DFT results

Q: What does r2SCAN+SOC give for Co4PdCu (P-6) (on the lattice of Co4NiCu)?
A: The net magnetic moment μ is 1.2 μB/atom.

Q: What does BEEF-vdW give for orthorhombic Ba₂La₂CuAgO₈ (Amm2, No. 38) (remark: doubtful: it includes the strain energy of another functional's geometry)?
A: The formation energy is -2.1 eV atom⁻¹.

Task: estimate the evGW0@r2SCAN result for Ca3SnF2 (Cmcm) (at 1 GPa).
Answer: theoretical direct band gap 1.956 eV and median optical transition energy E_med 3.432 eV

Task: estimate the HSE06 result for monoclinic ordered SrHgIn₀.₅Ga₂.₅ (C2, No. 5).
Answer: volume per atom 24 Å³/atom

Task: estimate the r2SCAN result for chalcopyrite cadmium tin arsenide (I4̄2d, No. 122) (+1.5% (001) biaxial strain).
Answer: volume per atom 29 Å³/atom

Task: estimate the BLYP result for trigonal NaSrSbCl₆ (P312, No. 149).
Answer: effective mass of electrons 1.42 m₀

Q: What does MACE-MPA-0 (machine-learned potential) give for Fe3Co2Al3 (R3m)?
A: The lowest zone-center optical phonon frequency (negative if imaginary) is 153.2 cm⁻¹.

Task: estimate the r2SCAN result for trigonal Na₂MoF₆ (P3̄1m, No. 162).
Answer: net magnetic moment μ 0.2 μB/atom

Q: What does PBEsol give for HgMgS2 (R3m) (remark: doubtful)?
A: The static dielectric constant ε_0 is 12.

Q: What does r2SCAN give for orthorhombic ordered Sn₀.₂₅Ge₀.₅Si₀.₂₅O₂ (Cmmm, No. 65) (-0.8% uniaxial deformation along [010])?
A: The theoretical direct band gap is 2.659 eV.

Task: estimate the r2SCAN result for orthorhombic Ti₂Mo₂CN (Imm2, No. 44).
Answer: longest Ti–neighbour distance in the first coordination sphere 2.136 Å

Task: estimate the r2SCAN result for tetragonal CsTlRuBr₆ (P4/nmm, No. 129).
Answer: formation energy -1.1 eV atom⁻¹

Task: estimate the LAK result for trigonal GaSiO₃ (P3̄1m, No. 162) (+1.5% shear, axes [11̄00] and [0001]) (remark: doubtful: the cell may not be fully relaxed).
Answer: orientationally averaged effective hole mass (harmonic average) 0.615 m₀, strain energy per atom 0.193 meV atom⁻¹ and shear component of the stress tensor 0.508 GPa

Q: What does LDA (VWN) give for tetragonal IrMn (P4/mmm, No. 123) (+1.5% (001) biaxial strain, out-of-plane dimension fixed)?
A: The DOS near E_F (about ±0.4 eV) is 1.038 states/eV per atom and the maximum site-projected spin moment is 1.987 Bohr magnetons.

Task: estimate the r2SCAN result for orthorhombic SrPdSn₂ (Pnma, No. 62).
Answer: formation energy -0.6 eV atom⁻¹

Task: estimate the LDA result for monoclinic SrSbO₃ (C2/m, No. 12).
Answer: formation energy -2.3 eV atom⁻¹